Computed values

| Crystal | Space group | Method | Result | measured |
|---|---|---|---|---|
| CoO | P42/mmc | r2SCAN+U | mass density 5.26 g cm⁻³; energy relative to the most stable decomposition products 89 meV atom⁻¹ | CoO (rock salt, Fm-3m): density 6.438 g/cm³ (299 K, X-ray density) |
| ScZr2O3 | P-62m | r²SCAN | mass density 5.98 g cm⁻³; energy relative to the most stable decomposition products 164 meV atom⁻¹; energy of cohesion 6.90 eV atom⁻¹; DOS(EF) 0.35 per eV per atom | - |
| YPaOs | Pnma | r²SCAN | mass density 11.97 g cm⁻³; energy relative to the most stable decomposition products 21 meV atom⁻¹; energy of cohesion 6.54 eV atom⁻¹; DOS(EF) 0.72 per eV per atom | - |
| ZnCN2 | R3m | r2SCAN+rVV10 | mass density 3.62 g cm⁻³; energy of cohesion 4.86 eV atom⁻¹ | - |
| VAl2Si2O8 | P-3 | r2SCAN+U | mass density 3.14 g cm⁻³; energy relative to the most stable decomposition products 37 meV atom⁻¹ | - |
| Cr6PdGa4 | Cmc21 | r²SCAN | mass density 6.96 g cm⁻³; energy relative to the most stable decomposition products 107 meV atom⁻¹; energy of cohesion 3.39 eV atom⁻¹; DOS(EF) 0.29 per eV per atom | - |
| SrPb3Fe4O4(BO3)4 | Pm | r2SCAN+U+rVV10 | mass density 6.05 g cm⁻³; energy relative to the most stable decomposition products 17 meV atom⁻¹ | - |
| Al3CuO6 | P-1 | r²SCAN | mass density 4.49 g cm⁻³; energy relative to the most stable decomposition products 90 meV atom⁻¹; energy of cohesion 5.72 eV atom⁻¹ | - |
| Pd2CoH2 | R-3m | r²SCAN | mass density 9.87 g cm⁻³; energy relative to the most stable decomposition products 133 meV atom⁻¹; energy of cohesion 3.47 eV atom⁻¹; DOS(EF) 0.36 per eV per atom | - |
| orthorhombic NbCaO3 | - | r²SCAN | mass density 4.92 g cm⁻³; energy relative to the most stable decomposition products 62 meV atom⁻¹; energy of cohesion 6.47 eV atom⁻¹; DOS(EF) 0.33 per eV per atom | - |
| InMg3N3 | P63/mmc | r²SCAN | mass density 3.69 g cm⁻³; energy relative to the most stable decomposition products 236 meV atom⁻¹; energy of cohesion 3.58 eV atom⁻¹; DOS(EF) 0.04 per eV per atom | - |
| WNi2O6 | P42/mnm | r2SCAN+U | mass density 7.28 g cm⁻³; energy relative to the most stable decomposition products 122 meV atom⁻¹ | - |
| Th4Sr2H13 | P3m1 | r²SCAN | mass density 7.19 g cm⁻³; energy relative to the most stable decomposition products 3 meV atom⁻¹; energy of cohesion 3.64 eV atom⁻¹; DOS(EF) 0.23 per eV per atom | - |
| ScZn3AgSe5 | P3m1 | r2SCAN+rVV10 | mass density 5.40 g cm⁻³; energy relative to the most stable decomposition products 22 meV atom⁻¹; energy of cohesion 3.58 eV atom⁻¹ | - |
| Cr3V13Ta4B16 | Pmmm | r²SCAN | mass density 8.00 g cm⁻³; energy relative to the most stable decomposition products 73 meV atom⁻¹; energy of cohesion 6.37 eV atom⁻¹; DOS(EF) 0.28 per eV per atom | - |
| Ta2NO7 | P-1 | r2SCAN+rVV10 | mass density 6.67 g cm⁻³; energy relative to the most stable decomposition products 64 meV atom⁻¹; energy of cohesion 6.34 eV atom⁻¹ | - |
| GeSiSe4 | I-4c2 | r2SCAN+rVV10 | mass density 4.26 g cm⁻³; energy relative to the most stable decomposition products 7 meV atom⁻¹; energy of cohesion 3.68 eV atom⁻¹ | - |
| Ti3SrO4 | Cmcm | r2SCAN+U | mass density 4.94 g cm⁻³; energy relative to the most stable decomposition products 104 meV atom⁻¹; DOS(EF) 0.15 per eV per atom | - |
| Cs4GeO3N2H4 | P21/c | r²SCAN | mass density 4.26 g cm⁻³; energy relative to the most stable decomposition products -20 meV atom⁻¹; energy of cohesion 3.50 eV atom⁻¹ | - |
| TiRhInO5 | Cc | r²SCAN | mass density 6.30 g cm⁻³; energy relative to the most stable decomposition products 86 meV atom⁻¹; energy of cohesion 5.36 eV atom⁻¹ | - |
| In2SiTe5 | P-1 | r2SCAN+rVV10 | mass density 5.58 g cm⁻³; energy relative to the most stable decomposition products 44 meV atom⁻¹; energy of cohesion 3.10 eV atom⁻¹; DOS(EF) 0.03 per eV per atom | - |
| Rh3SbTe5 | Pnma | r2SCAN+rVV10 | mass density 8.30 g cm⁻³; energy relative to the most stable decomposition products 9 meV atom⁻¹; DOS(EF) 0.28 per eV per atom | - |
| GaZn3N3 | Cmc21 | r²SCAN | mass density 6.34 g cm⁻³; energy relative to the most stable decomposition products 79 meV atom⁻¹; energy of cohesion 3.22 eV atom⁻¹ | - |
| Ti6S | Cmcm | r²SCAN | mass density 4.60 g cm⁻³; energy relative to the most stable decomposition products 62 meV atom⁻¹; energy of cohesion 4.90 eV atom⁻¹; DOS(EF) 0.99 per eV per atom | - |